Calculations on ordered V2Si0.25Ge0.75 (P422, tetragonal) (using the Mo8SiGe3 cell parameters) with PBEsol yield a lowest optical phonon at the zone centre (negative if imaginary) of 61.69 cm⁻¹.